Calculated properties

Within HSE06 ΔSCF on r²SCAN+rVV10 geometries, a surface Ge atom (bonded to 3 Si, and to Mo of the adsorbate; level with the adsorbate-free surface's top heavy atom) beside reacted MoO2Cl2 (split into Cl2HMoO (with H from the slab, on Ge) and O (on Si)) on Si0.5Ge0.5(100)-2×1 with 1 ML of H (one on every dimer atom) (coverage 0.82 per nm²) (remark: its lab check passed, but had no case like this; one random arrangement of the alloy; a 3p hole stands in for the 3d one; other products may be lower) is found to have an E_B(Ge 3d5/2) (adsorbate-free surface E_vac = 0, calibrated to one experimental line) of 33.91 eV and a XPS chemical shift of Ge 3d5/2 from the substrate component of 0.22 eV.

Within transition-state theory on optB88-vdW//r²SCAN+rVV10, the reaction Hf(NMe2)4 → Hf(NMe2)3* + NMe2* (Hf(NMe2)4 = tetrakis(dimethylamido)hafnium) at a full inhibitor layer of methanethiol (bound by MeSH → CH3S* + ½ H2; 8.1 per nm²) on bare W(110) (1.48 nm² cell, gas at 10 Pa) (remark: not checked against measurements; from a constrained structure, not a true saddle; the final products' energy is unknown; with estimated vibrations) is found to have a log₁₀ of the net reaction rate per surface site (s⁻¹) at 150 °C, side reactions ignored of -59.9, a log₁₀ of the net reaction rate per surface site (s⁻¹) at 250 °C, side reactions ignored of -49.8 and a log₁₀ of the net reaction rate per surface site (s⁻¹) at 350 °C, side reactions ignored of -42.9.